- Mg₂GaSbN₄ in Pmn2₁, orthorhombic, zinc-for-gallium substitution: r²SCAN with HSE06 band edges N_unpaired (q = 0) 1, N_unpaired (q = -1) 0.00
- TiAs2O7 in C2/c, Nb on Ti's site: r²SCAN with HSE06 band edges N_unpaired (q = +1) 0.00, N_unpaired (q = 0) 1, N_unpaired (q = -1) 0.00
- silicon(IV) sulfide in P2₁/c, monoclinic, oxygen-for-sulfur substitution, crystallographic site 4e, x/a = 0.25, y/b = 0.14, z/c = 0.49: r²SCAN+rVV10 with HSE06 band edges N_unpaired (q = +1) 1, N_unpaired (q = 0) 0.00
- BaMg₂Sb₂ in P3̄m1, trigonal, magnesium-site vacancy: r²SCAN+rVV10 with HSE06 band edges N_unpaired (q = -1) 1, N_unpaired (q = -2) 0.00
- barium diselenide in C2/c, monoclinic, fluorine-for-selenium substitution: r²SCAN+rVV10 with HSE06 band edges N_unpaired (q = +1) 0.00, N_unpaired (q = 0) 1, N_unpaired (q = -1) 0.00
- Cd₃BeTe₄ in P4̄3m, cubic, tellurium antisite on the cadmium site: r²SCAN+rVV10 with HSE06 band edges (remark: further charges may be stable) N_unpaired (q = +2) 0.00, N_unpaired (q = +1) 1, N_unpaired (q = 0) 0.00, N_unpaired (q = -2) 0.00
- BaSn₂O₂(OH)₂ in P2₁/m, monoclinic, oxygen-site vacancy, 4f position, fractional coordinates 0.15, 0.5, 0.72: r²SCAN+rVV10 with HSE06 band edges (remark: further charges may be stable) N_unpaired (q = +2) 0.00, N_unpaired (q = +1) 1, N_unpaired (q = 0) 0.00
- C₆H₇BrO₃ in P2₁2₁2₁, orthorhombic, fluorine-for-oxygen substitution, at (0.18, 0.53, 0.74), Wyckoff 4a: r²SCAN+rVV10 with HSE06 band edges (remark: Its formation energy is below zero at every Fermi level, so either the crystal takes up this defect in bulk, or a competing phase that would limit it isn't listed) N_unpaired (q = +1) 0.00, N_unpaired (q = 0) 1, N_unpaired (q = -1) 0.00
- rutile TiO2 in P42/mnm, Co on Ti's site: r²SCAN with HSE06 band edges N_unpaired (q = +1) 2, N_unpaired (q = 0) 1, N_unpaired (q = -1) 0.00, N_unpaired (q = -2) 3, N_unpaired (q = -3) 2
- silver indium tungsten oxide in P2/c, monoclinic, niobium-for-tungsten substitution: r²SCAN with HSE06 band edges (remark: further charges may be stable) N_unpaired (q = 0) 1, N_unpaired (q = -1) 0.00
- RhGeTe₃ in R3̄, rhombohedral, hydrogen interstitial: r²SCAN+rVV10 with HSE06 band edges N_unpaired (q = +1) 0.00, N_unpaired (q = 0) 1, N_unpaired (q = -1) 0.00
- lanthanum metaborate in C2/c, monoclinic, boron-site vacancy, crystallographic site 4e, x/a = 0, y/b = 0.78, z/c = 0.25: r²SCAN with HSE06 band edges (remark: further charges may be stable) N_unpaired (q = +3) 0.00, N_unpaired (q = +2) 1, N_unpaired (q = +1) 0.00, N_unpaired (q = -2) 1, N_unpaired (q = -3) 0.00
- ZnTiF6 in R-3, Nb on Ti's site: r²SCAN with HSE06 band edges N_unpaired (q = +1) 0.00, N_unpaired (q = 0) 1
- wurtsalt ZnZrN2 in P3m1, Zn on N's site, site 1c at 2/3 1/3 0.19: r²SCAN with HSE06 band edges N_unpaired (q = +3) 0.00, N_unpaired (q = +1) 0.00, N_unpaired (q = 0) 1, N_unpaired (q = -2) 1
- Ca4As3 in Pbam, Te on As's site, site 4g at 0.14 0.86 0: r²SCAN+rVV10 with HSE06 band edges (remark: further charges may be stable) N_unpaired (q = +1) 0.00, N_unpaired (q = 0) 1
- CdSc₂Se₄ in Fd3̄m, cubic, selenium antisite on the cadmium site: r²SCAN+rVV10 with HSE06 band edges (remark: further charges may be stable) N_unpaired (q = +2) 0.00, N_unpaired (q = +1) 1, N_unpaired (q = 0) 0.00